Crystal  Functional  Remark  Thermodynamic threshold energy at 0 K [eV]
gas-phase reaction e + ZrF2(NH2) → ZrF(NH2) + F⁺ + 2e  ωB97M-V//ωB97X-D3(BJ)  not checked against measurements; a ground state's spin is unsure  24.47
the gas-phase dissociative electron attachment e⁻ + B(SH)2 → B(SH) + SH⁻  ωB97M-V//ωB97X-D3(BJ)  not checked against measurements  1.08
dissociative ionization of gas-phase RuCl2Br by electron impact to give RuCl2⁺ + Br + 2e⁻  ωB97M-V//ωB97X-D3(BJ)  not checked against measurements  11.52
MoCl2⁻ formation through loss of neutral OH in DEA to gaseous MoCl2(OH)  B2GP-PLYP-D3(BJ)//ωB97X-D3(BJ)  not checked against measurements  1.95